Relaxed structures from a DFT study of these cases:
- Au on Si's site with added H near the interface of SiO2 on Si(001)
- Au on Si's site near the interface of SiO2 on Si(001)

They can include metastable forms and reference structures, such as a clean host or a free molecule. Learned potentials proposed many of the starting structures, and made any amorphous part.

A periodic cell (AuH6O86Si165, charge +1), relaxed in r2SCAN:
258
Lattice="12.1738 0 0 0 12.1738 0 -0.3008 0.1299 29.8115" pbc="T T T"
O 0.967 8.34 0.012
O 5.974 6.086 0.111
Si 9.362 11.264 0.113
O 3.811 1.403 0.221
Si 2.463 8.963 0.406
Si 2.26 0.939 0.539
O 10.414 10.098 0.483
Si 4.485 5.566 0.64
Si 11.728 7.69 0.636
Si 7.116 10.582 0.63
Si 5.291 1.938 0.698
Si 11.907 3.925 0.733
Si 7.464 6.63 0.673
Si 9.559 3.296 0.894
O 9.882 0.311 1.028
Si 2.322 10.998 1.683
Si 3.52 7.354 1.828
Si 6.114 0.095 1.926
Si 1.113 2.451 1.95
Si 7.207 8.605 1.936
Si 10.906 9.447 1.928
Si 8.414 4.978 2.04
Si 12.101 5.882 1.99
Si 4.823 3.751 2.074
Si 9.66 1.409 2.224
Si 4.171 11.579 3.146
Si 5.328 8.025 3.242
Si 0.514 10.436 3.166
Si 2.917 3.159 3.314
Si 1.765 6.658 3.262
Si 9.039 9.114 3.34
Si 7.801 0.706 3.44
Si 6.642 4.299 3.416
Si 10.245 5.572 3.392
Si 11.58 1.803 3.453
Si 1.123 8.568 4.545
Si 3.541 1.24 4.562
Si 5.992 6.195 4.646
Si 4.747 9.822 4.626
Si 10.873 3.698 4.701
Si 2.362 4.935 4.724
Si 8.44 10.985 4.683
Si 12.123 12.129 4.725
Si 7.201 2.498 4.798
Si 9.65 7.362 4.767
Si 1.776 0.632 6.019
Si 5.322 1.855 6.026
Si 4.199 5.548 6.04
Si 11.52 7.992 6.023
Si 2.927 9.177 5.974
Si 6.582 10.389 6.014
Si 9.061 3.091 6.088
Si 0.519 4.326 6.05
Si 7.797 6.753 6.069
Si 10.262 11.587 6.059
Si 5.975 0.04 7.384
Si 9.673 1.261 7.421
Si 1.141 2.477 7.374
Si 4.771 3.699 7.387
Si 8.428 4.923 7.427
Si -0.075 6.155 7.394
Si 3.561 7.372 7.378
Si 7.187 8.579 7.41
Si 10.875 9.779 7.42
Si 2.353 10.989 7.379
Si 7.813 0.659 8.733
Si 2.953 3.097 8.745
Si 11.506 1.899 8.771
Si 6.593 4.284 8.768
Si 10.276 5.543 8.762
Si 1.75 6.746 8.751
Si 5.372 7.95 8.781
Si 9.024 9.174 8.761
Si 0.526 10.427 8.756
Si 4.158 11.592 8.756
Si -0.076 0.081 10.128
Si 3.563 1.269 10.1
Si 7.236 2.476 10.12
Si 2.371 4.921 10.12
Si 5.985 6.107 10.146
Si 9.601 7.333 10.115
Si 1.113 8.575 10.079
Si 4.772 9.778 10.127
Si 8.415 11.017 10.095
Si 10.918 3.744 10.154
Si 11.434 8.005 11.421
Si 10.231 11.674 11.443
Si 1.747 0.7 11.49
Si 5.404 1.845 11.454
Si 9.07 3.124 11.475
Si 7.811 6.687 11.523
Si 2.915 9.139 11.463
Si 6.596 10.4 11.47
Si 0.608 4.353 11.552
Si 4.163 5.454 11.55
Si 10.779 9.821 12.746
Si 9.677 1.323 12.833
Si -0.064 6.27 12.809
Si 3.564 7.342 12.837
Si 7.162 8.547 12.791
Si 2.326 10.987 12.767
Si 6.002 12.223 12.838
Si 1.214 2.513 12.935
Si 4.825 3.608 12.891
Si 8.462 4.875 12.923
Si 8.963 9.211 14.123
Si 0.456 10.385 14.056
Si 4.16 11.497 14.128
Si 7.836 0.748 14.175
Si 11.499 1.929 14.218
Si 10.377 5.549 14.215
Si 5.37 7.932 14.217
Si 6.613 4.21 14.305
Si 3.102 2.904 14.354
Au 1.796 6.512 14.355
Si 9.682 7.417 15.431
Si 0.983 8.539 15.379
Si -0.115 12.187 15.444
Si 5.987 6.118 15.527
Si 8.362 11.064 15.45
Si 10.965 3.741 15.639
Si 4.789 9.75 15.56
Si 3.619 0.987 15.662
Si 2.7 4.748 15.721
Si 7.176 2.379 15.777
Si 7.943 6.585 16.689
Si 2.817 9.222 16.734
Si 10.274 11.429 16.742
Si 6.446 10.915 16.808
Si 1.777 12.178 16.831
Si 8.931 3.557 16.905
Si 0.755 4.262 16.944
Si 11.241 8.452 16.851
Si 5.558 1.03 17.032
O 8.328 5.064 17.145
Si 4.452 5.422 17.153
O 2.19 10.643 17.247
O 10.766 9.95 17.255
O 0.517 5.707 17.652
H 10.025 0.122 17.923
H 5.123 4.305 17.883
O 7.833 7.601 17.956
O 3.035 8.248 18.039
O 0.983 3.21 18.172
O 6.916 10.15 18.191
O 1.342 0.63 18.268
O 11.434 7.806 18.328
O 9.281 3.105 18.437
Si 4.159 7.232 18.662
Si 11.787 6.32 18.84
Si 7.013 8.669 18.847
O 5.499 8.11 18.941
O 10.432 5.463 18.977
Si 1.59 2.01 19.066
Si 4.609 1.337 19.225
O 3.198 2.182 19.236
Si 9.717 4.157 19.608
O 4.322 12.006 19.803
O 5.618 2.132 20.209
O 0.461 6.36 20.189
O 3.725 6.72 20.16
O 7.8 8.803 20.244
O 8.437 4.66 20.428
O 0.797 1.923 20.471
O 10.804 3.418 20.509
H 2.135 11.002 20.61
O 6.091 5.737 20.791
O 10.588 0.868 21.14
O 8.003 1.467 21.068
O 8.716 11.139 21.126
Si 3.467 11.386 21.068
Si 11.549 2.18 21.203
H 2.442 7.972 21.154
Si 4.727 6.359 21.411
Si 6.564 2.035 21.521
Si 7.297 4.939 21.519
Si 8.119 9.7 21.559
Si 9.108 0.436 21.651
Si 0.56 6.952 21.688
O 4.218 10.095 21.688
O 1.744 8.042 21.812
O 6.754 3.53 22.108
O 11.337 7.66 22.061
O 3.368 0.361 22.205
O 5.087 7.706 22.213
O 4.031 5.242 22.338
O 6.728 9.841 22.358
O 9.203 9.029 22.527
O 0.784 5.67 22.648
Si 5.242 9.266 22.613
O 5.879 1.088 22.652
O 11.787 2.635 22.736
O 7.799 5.851 22.759
Si 4.35 1.143 23.219
O 3.908 2.69 23.178
O 9.98 4.569 23.203
Si 10.405 8.239 23.234
O 9.02 0.533 23.266
Si 3.889 4.234 23.599
Si 11.006 3.505 23.86
Si 8.97 5.652 23.862
O 9.76 7.035 24.113
Si 1.08 5.304 24.187
O 11.294 9.157 24.234
O 4.97 9.433 24.207
O 2.467 4.51 24.301
O 11.289 0.233 24.465
Si 9.84 0.933 24.593
O 4.25 0.454 24.688
O -0.083 4.315 24.744
O 5.054 4.508 24.696
O 10.092 2.52 24.753
O 1.134 6.668 25.035
O 1.696 12 24.963
O 4.805 7.051 25.138
O 8.389 5.116 25.263
Si 5.431 8.506 25.461
O 7.058 8.498 25.606
Si 0.219 12.162 25.608
Si 11.18 9.386 25.844
Si 3.086 12.281 25.762
O 9.049 0.448 25.892
Si 4.95 5.621 25.87
O 9.585 9.435 26.099
O -0.243 10.758 26.311
Si 1.115 7.382 26.482
O 2.258 8.528 26.505
O 0.311 1.326 26.563
O 11.861 8.141 26.647
Si 8.069 9.27 26.619
O 2.909 1.401 26.732
Si 7.753 5.079 26.741
O 3.311 11.011 26.731
O 3.68 5.256 26.78
O 6.286 5.752 26.76
O 7.448 10.754 26.826
O 4.816 8.973 26.89
O 7.462 3.556 27.182
Si 8.269 12.101 27.184
Si 3.321 9.485 27.256
Si 1.554 1.937 27.452
O 1.747 3.557 27.619
O 1.383 6.216 27.598
O 7.259 1.039 27.763
Si 2.474 5.013 27.815
O 8.738 5.876 27.76
O 8.168 8.475 28.024
Si 7.28 2.522 28.401
O 9.321 11.745 28.363
Si 8.739 7.156 28.787
O 3.016 9.394 28.848
O 1.267 1.223 28.884
H -0.163 4.299 29.138
O 5.888 2.627 29.242
H 6.022 10.493 29.204
O 3.153 5.162 29.285
O 10.266 7.429 29.329
O 8.553 2.8 29.354

A periodic cell (AuH6O86Si165, charge +1), relaxed in r2SCAN:
258
Lattice="12.1738 0 0 0 12.1738 0 -0.3008 0.1299 29.8115" pbc="T T T"
O 0.986 8.333 0.006
O 5.993 6.082 0.105
Si 9.386 11.253 0.11
O 3.835 1.393 0.214
Si 2.482 8.953 0.405
Si 2.285 0.929 0.538
O 10.445 10.094 0.483
Si 4.503 5.559 0.63
Si 11.748 7.681 0.63
Si 7.141 10.573 0.628
Si 5.313 1.929 0.696
Si 11.933 3.919 0.728
Si 7.482 6.63 0.669
Si 9.585 3.293 0.888
O 9.904 0.31 1.012
Si 2.348 10.989 1.681
Si 3.542 7.347 1.824
Si 6.141 0.088 1.923
Si 1.144 2.445 1.944
Si 7.229 8.6 1.936
Si 10.933 9.437 1.926
Si 8.439 4.976 2.032
Si 12.128 5.876 1.983
Si 4.846 3.746 2.067
Si 9.689 1.403 2.214
Si 4.2 11.569 3.144
Si 5.35 8.018 3.241
Si 0.542 10.425 3.163
Si 2.945 3.151 3.312
Si 1.791 6.65 3.26
Si 9.065 9.107 3.335
Si 7.832 0.7 3.432
Si 11.612 1.792 3.442
Si 6.669 4.293 3.408
Si 10.273 5.567 3.383
Si 1.153 8.561 4.543
Si 3.572 1.231 4.558
Si 6.022 6.19 4.642
Si 4.776 9.815 4.629
Si 10.913 3.69 4.682
Si 2.394 4.928 4.721
Si 8.471 10.98 4.676
Si -0.019 12.122 4.72
Si 7.232 2.491 4.789
Si 9.681 7.357 4.76
Si 1.808 0.62 6.016
Si 5.354 1.843 6.021
Si 0.552 4.317 6.043
Si 4.232 5.54 6.038
Si 11.551 7.986 6.019
Si 2.955 9.168 5.975
Si 6.618 10.386 6.009
Si 9.106 3.083 6.064
Si 7.832 6.75 6.06
Si 10.295 11.576 6.052
Si 9.705 1.255 7.403
Si 1.177 2.468 7.365
Si 4.808 3.69 7.38
Si 8.48 4.911 7.396
Si -0.038 6.15 7.386
Si 3.594 7.365 7.377
Si 7.228 8.578 7.405
Si 10.911 9.773 7.421
Si 2.381 10.979 7.384
Si 6.003 12.204 7.385
Si 7.847 0.66 8.72
Si 2.988 3.088 8.74
Si 6.659 4.269 8.729
Si 11.537 1.885 8.753
Si 10.313 5.54 8.75
Si 1.782 6.736 8.75
Si 5.414 7.953 8.764
Si 9.066 9.174 8.766
Si 0.557 10.414 8.768
Si 4.184 11.581 8.762
Si -0.049 0.079 10.128
Si 3.589 1.264 10.104
Si 7.269 2.471 10.112
Si 10.941 3.728 10.126
Si 2.403 4.909 10.115
Si 6.061 6.094 10.078
Si 9.652 7.325 10.117
Si 1.151 8.558 10.095
Si 4.801 9.765 10.135
Si 8.455 11.03 10.088
Si 4.274 5.436 11.448
Si 1.768 0.694 11.498
Si 5.434 1.841 11.45
Si 9.103 3.115 11.466
Si 0.62 4.327 11.53
Si 7.85 6.692 11.499
Si 11.485 7.987 11.451
Si 2.954 9.117 11.483
Si 6.634 10.425 11.452
Si 10.263 11.68 11.454
Si 6.035 0.06 12.847
Si -0.101 6.172 12.812
Si 3.736 7.269 12.772
Si 7.243 8.586 12.751
Si 10.826 9.825 12.755
Si 2.354 10.984 12.773
Si 9.703 1.332 12.857
Si 1.185 2.504 12.946
Si 4.838 3.623 12.853
Si 8.468 4.868 12.895
Si 9.006 9.237 14.124
Si 0.478 10.44 14.07
Si 4.161 11.574 14.13
Si 7.859 0.763 14.201
Si 10.342 5.532 14.216
Au 1.849 6.828 14.153
Si 5.463 8.015 14.154
Si 11.491 1.934 14.294
Si 3.07 3.018 14.311
Si 6.619 4.217 14.266
Si 6.112 6.201 15.422
Si 9.739 7.436 15.413
Si 0.956 8.633 15.447
Si 2.819 5.048 15.513
Si 4.788 9.792 15.53
Si 8.383 11.071 15.481
Si -0.144 12.168 15.505
Si 3.584 1.091 15.656
Si 10.851 3.745 15.694
Si 7.127 2.4 15.777
O 1.463 5.155 16.421
Si 7.996 6.636 16.664
Si 2.829 9.298 16.749
Si 6.429 10.952 16.796
Si 10.273 11.349 16.839
Si 1.772 12.242 16.839
Si 8.831 3.579 16.917
Si 11.29 8.436 16.852
Si 5.516 1.064 17.028
Si 4.549 5.621 17.014
O 8.281 5.108 17.167
Si 0.297 4.454 17.318
O 2.293 10.747 17.279
O 10.699 9.856 17.402
H 4.985 4.342 17.651
O 7.806 7.679 17.894
H 10.026 12.234 18.006
O 3.062 8.328 18.059
O 1.001 3.27 18.183
O 11.607 7.547 18.168
O 6.879 10.21 18.198
O 1.32 0.695 18.27
O 9.2 3.129 18.447
Si 4.189 7.303 18.65
Si 11.674 6.064 18.818
Si 7.023 8.725 18.837
O 5.518 8.157 19.012
Si 1.572 2.061 19.084
Si 4.584 1.368 19.234
O 10.164 5.58 19.162
O 3.18 2.226 19.258
Si 9.587 4.148 19.662
O 4.292 12.039 19.807
O 0.405 6.172 20.146
O 3.711 6.695 20.097
O 5.604 2.155 20.212
O 7.857 8.838 20.204
O 0.768 1.952 20.48
O 10.779 3.433 20.455
O 8.298 4.49 20.528
H 2.133 10.957 20.586
O 6.031 5.706 20.822
H 2.383 7.856 20.972
O 10.546 0.897 21.138
O 7.972 1.52 21.119
O 8.654 11.183 21.129
Si 3.447 11.382 21.06
Si 11.511 2.207 21.192
Si 4.659 6.344 21.398
Si 8.131 9.71 21.543
Si 6.507 2.034 21.552
Si 7.188 4.892 21.6
Si 0.523 6.863 21.608
O 1.693 7.975 21.633
Si 9.071 0.466 21.668
O 4.245 10.121 21.678
O 11.318 7.594 22.012
O 3.297 0.342 22.208
O 6.612 3.508 22.217
O 5.004 7.695 22.197
O 3.944 5.232 22.321
O 6.741 9.754 22.35
O 9.259 9.074 22.481
O 5.82 1.028 22.627
O 0.787 5.643 22.635
Si 5.231 9.246 22.598
O 11.745 2.668 22.72
O 7.727 5.835 22.798
Si 4.299 1.115 23.211
O 3.875 2.668 23.167
O 9.943 4.582 23.185
Si 10.42 8.224 23.187
O 9.005 0.534 23.283
Si 3.848 4.215 23.584
Si 10.97 3.527 23.854
Si 8.939 5.662 23.86
O 9.722 7.052 24.072
Si 1.065 5.295 24.18
O 11.328 9.116 24.197
O 4.969 9.421 24.195
O 2.432 4.468 24.308
O 11.29 0.257 24.458
Si 9.836 0.945 24.598
O 4.232 0.434 24.682
O -0.124 4.34 24.741
O 5.027 4.507 24.663
O 10.068 2.536 24.75
O 1.148 6.663 25.02
O 1.688 11.994 24.961
O 4.806 7.044 25.131
O 8.406 5.121 25.276
Si 5.432 8.499 25.451
O 7.059 8.486 25.595
Si 0.211 12.159 25.602
Si 11.187 9.364 25.804
Si 3.075 12.268 25.763
O 9.065 0.453 25.905
Si 4.943 5.607 25.85
O 9.589 9.417 26.044
O -0.254 10.743 26.277
Si 1.119 7.369 26.471
O 2.261 8.515 26.505
O 0.308 1.312 26.573
O 11.863 8.127 26.625
Si 8.084 9.258 26.595
O 2.907 1.391 26.73
Si 7.754 5.065 26.745
O 6.279 5.722 26.742
O 3.301 11 26.733
O 3.675 5.242 26.764
O 7.467 10.743 26.81
O 4.821 8.97 26.878
O 7.476 3.537 27.176
Si 8.284 12.087 27.187
Si 3.325 9.473 27.253
Si 1.556 1.925 27.456
O 1.75 3.545 27.622
O 1.382 6.202 27.586
O 7.277 1.02 27.778
Si 2.477 5.004 27.809
O 8.73 5.862 27.772
O 8.2 8.469 28.001
Si 7.3 2.51 28.402
O 9.34 11.72 28.357
Si 8.754 7.153 28.783
O 3.034 9.379 28.846
O 1.281 1.208 28.888
H -0.14 4.294 29.133
O 5.909 2.621 29.243
H 6.049 10.483 29.201
O 8.576 2.798 29.348
O 3.167 5.163 29.274
O 10.283 7.419 29.325

A periodic cell (AuH6O86Si165, charge +2, net moment 1 μB), relaxed in r2SCAN:
258
Lattice="12.1738 0 0 0 12.1738 0 -0.3008 0.1299 29.8115" pbc="T T T"
O 0.975 8.326 0.013
O 5.98 6.07 0.109
Si 9.376 11.249 0.098
O 3.821 1.394 0.225
Si 2.472 8.95 0.39
Si 2.269 0.933 0.523
O 10.42 10.073 0.473
Si 4.49 5.554 0.624
Si 11.734 7.672 0.621
Si 7.126 10.571 0.612
Si 5.304 1.929 0.686
Si 11.913 3.915 0.719
Si 7.472 6.62 0.659
Si 9.563 3.281 0.882
O 9.903 0.288 1.022
Si 2.332 10.988 1.685
Si 3.53 7.344 1.831
Si 6.125 0.081 1.918
Si 1.12 2.444 1.947
Si 7.211 8.595 1.924
Si 10.909 9.431 1.92
Si 8.422 4.965 2.03
Si 12.111 5.867 1.993
Si 4.83 3.742 2.073
Si 9.672 1.39 2.209
Si 4.185 11.565 3.137
Si 5.339 8.012 3.236
Si 0.522 10.415 3.152
Si 2.928 3.143 3.307
Si 1.775 6.644 3.255
Si 9.044 9.093 3.326
Si 7.813 0.69 3.426
Si 11.588 1.787 3.442
Si 6.653 4.285 3.408
Si 10.251 5.554 3.384
Si 1.133 8.555 4.547
Si 3.558 1.222 4.562
Si 6 6.18 4.644
Si 4.76 9.809 4.627
Si 10.886 3.678 4.695
Si 2.369 4.916 4.725
Si 8.451 10.966 4.673
Si -0.042 12.11 4.717
Si 7.216 2.478 4.79
Si 9.657 7.345 4.76
Si 1.786 0.611 6.007
Si 5.34 1.838 6.02
Si 0.525 4.31 6.046
Si 4.209 5.529 6.036
Si 11.527 7.976 6.016
Si 2.94 9.163 5.97
Si 6.599 10.377 6.008
Si 10.27 11.564 6.044
Si 9.075 3.071 6.078
Si 7.808 6.738 6.062
Si 9.679 1.234 7.41
Si 1.149 2.453 7.367
Si 4.785 3.677 7.384
Si 8.442 4.904 7.412
Si -0.068 6.141 7.392
Si 3.573 7.357 7.375
Si 7.203 8.565 7.407
Si 10.883 9.761 7.418
Si 2.364 10.973 7.38
Si 5.991 12.199 7.387
Si 7.827 0.643 8.74
Si 2.962 3.069 8.734
Si 1.76 6.729 8.742
Si 0.533 10.411 8.75
Si 11.508 1.864 8.752
Si 6.615 4.264 8.753
Si 10.281 5.526 8.754
Si 5.389 7.94 8.77
Si 9.04 9.16 8.766
Si 4.17 11.581 8.751
Si -0.07 0.058 10.13
Si 3.567 1.249 10.105
Si 7.245 2.465 10.124
Si 10.909 3.706 10.121
Si 2.381 4.896 10.098
Si 6.014 6.092 10.119
Si 9.616 7.312 10.122
Si 1.124 8.558 10.074
Si 4.785 9.765 10.122
Si 8.431 11 10.107
Si 11.463 7.976 11.428
Si 2.928 9.138 11.448
Si 1.749 0.667 11.497
Si 5.404 1.841 11.453
Si 9.078 3.115 11.48
Si 0.598 4.289 11.492
Si 4.196 5.448 11.495
Si 7.819 6.682 11.526
Si 6.603 10.394 11.473
Si 10.25 11.647 11.46
Si -0.053 6.165 12.749
Si 9.684 1.309 12.836
Si 3.57 7.303 12.783
Si 7.158 8.542 12.798
Si 10.797 9.783 12.769
Si 2.32 10.956 12.79
Si 5.997 12.222 12.837
Si 1.202 2.492 12.92
Si 4.839 3.628 12.868
Si 8.479 4.878 12.931
Si 8.964 9.199 14.137
Si 0.469 10.331 14.099
Si 4.141 11.542 14.14
Si 7.828 0.754 14.171
Si 11.5 1.911 14.23
Si 10.406 5.551 14.232
Si 5.341 7.953 14.206
Si 3.078 2.998 14.314
Si 6.61 4.225 14.306
Au 1.764 6.668 14.295
Si 8.354 11.07 15.443
Si 5.984 6.147 15.516
Si 9.715 7.426 15.461
Si -0.119 12.157 15.45
Si 0.966 8.566 15.585
Si 4.76 9.775 15.565
Si 3.602 1.073 15.655
Si 10.951 3.728 15.653
Si 2.609 4.842 15.699
Si 7.164 2.387 15.772
Si 7.946 6.596 16.682
Si 1.769 0.087 16.836
Si 2.817 9.322 16.832
Si 6.435 10.926 16.801
Si 10.243 11.466 16.758
Si 8.912 3.56 16.912
Si 5.543 1.05 17.03
Si 0.701 4.336 16.971
Si 11.195 8.509 16.964
O 8.305 5.068 17.136
Si 4.392 5.526 17.114
O 10.668 9.995 17.347
O 2.285 10.784 17.33
O 0.413 5.796 17.622
H 4.955 4.331 17.812
H 9.983 0.221 17.888
O 7.835 7.623 17.936
O 3.051 8.363 18.143
O 1.267 0.764 18.222
O 1.032 3.351 18.226
O 6.903 10.163 18.183
O 9.261 3.106 18.44
O 11.337 7.851 18.44
Si 4.153 7.29 18.698
Si 7.028 8.685 18.848
Si 11.724 6.348 18.877
O 10.386 5.468 19
O 5.523 8.112 18.975
Si 1.587 2.092 19.078
Si 4.606 1.347 19.235
O 3.2 2.197 19.239
Si 9.688 4.15 19.623
O 4.318 12.016 19.804
O 5.624 2.138 20.209
O 0.447 6.336 20.194
O 3.718 6.725 20.171
O 7.834 8.82 20.23
O 8.403 4.638 20.438
O 0.8 1.971 20.481
O 10.786 3.422 20.515
H 2.134 11.003 20.602
O 6.071 5.724 20.802
O 10.597 0.876 21.142
O 8.009 1.481 21.07
O 8.72 11.153 21.124
Si 3.464 11.385 21.067
Si 11.546 2.195 21.213
H 2.426 7.977 21.156
Si 4.715 6.357 21.425
Si 6.564 2.034 21.527
Si 7.274 4.93 21.535
Si 8.13 9.71 21.555
Si 9.113 0.448 21.651
Si 0.551 6.938 21.692
O 4.218 10.092 21.68
O 1.721 8.043 21.808
O 6.736 3.524 22.134
O 11.322 7.634 22.064
O 3.363 0.355 22.208
O 5.083 7.705 22.22
O 6.731 9.837 22.34
O 4.013 5.243 22.351
O 9.21 9.044 22.529
O 5.878 1.072 22.645
Si 5.245 9.267 22.606
O 11.781 2.646 22.745
O 0.792 5.66 22.653
O 7.787 5.852 22.763
Si 4.351 1.135 23.218
O 3.912 2.683 23.178
O 9.977 4.577 23.205
Si 10.402 8.237 23.234
O 9.021 0.543 23.265
Si 3.883 4.225 23.606
Si 11 3.513 23.87
Si 8.962 5.657 23.861
O 9.743 7.043 24.119
Si 1.082 5.296 24.193
O 11.305 9.147 24.231
O 4.981 9.436 24.203
O 2.462 4.489 24.315
O 11.289 0.236 24.463
Si 9.841 0.938 24.591
O 4.256 0.447 24.688
O 5.051 4.503 24.7
O 10.089 2.525 24.763
O -0.091 4.322 24.757
O 1.145 6.663 25.038
O 1.7 12 24.96
O 4.813 7.05 25.137
O 8.385 5.112 25.26
Si 5.439 8.505 25.453
O 7.067 8.488 25.601
Si 0.221 12.161 25.601
Si 11.188 9.383 25.837
Si 3.09 12.279 25.757
O 9.048 0.446 25.889
Si 4.952 5.62 25.868
O 9.593 9.434 26.096
O -0.237 10.756 26.305
Si 1.118 7.379 26.481
O 2.264 8.524 26.507
O 0.312 1.324 26.559
O 11.866 8.141 26.649
Si 8.079 9.26 26.61
O 2.914 1.4 26.729
Si 7.752 5.065 26.734
O 3.311 11.012 26.735
O 3.682 5.263 26.784
O 6.285 5.74 26.767
O 7.454 10.741 26.828
O 4.825 8.975 26.884
O 7.466 3.539 27.172
Si 3.329 9.483 27.246
Si 8.274 12.089 27.176
Si 1.557 1.936 27.439
O 1.747 3.556 27.616
O 1.382 6.217 27.604
O 7.263 1.019 27.771
Si 2.472 5.013 27.808
O 8.74 5.853 27.761
O 8.181 8.463 28.016
Si 7.287 2.508 28.388
O 9.333 11.734 28.353
Si 8.746 7.141 28.771
O 3.028 9.386 28.845
O 1.274 1.223 28.877
H -0.148 4.286 29.127
O 5.897 2.622 29.238
H 6.026 10.48 29.191
O 8.56 2.787 29.345
O 3.15 5.154 29.285
O 10.273 7.406 29.323
